Calculated properties

crystal; symmetry; case; functional; remark; result
α-quartz SiO2; P3221; Sn on Si's site next to interstitial Na, charge +1, atom: Sn with 4 O at 1.91 to 1.94 Å, part of the defect; r2SCAN meta-GGA; -; ground-state Bader charge of Sn 2.54 e
amorphous InGaZnO_x (In/Ga/Zn molar ratio 2/1/1); -; "Zn atom (bonded to 4 O; to 5 O without the defect; 3.02 Å from the defect) at interstitial H (charge -1; as a hydroxyl; nearest metals Zn at 2.4 Å, Zn at 2.4 Å, Ga at 2.8 Å, In at 2.9 Å and Ga at 3.0 Å)"; LAK on r2SCAN geometries; "such values missed their lab check; a learned potential made the glass; it may ionize in a larger cell; metals trap two of the electrons, and in HSE06 such forms are almost never as stable as charge +1"; C_Q(⁶⁷Zn) -19.5 MHz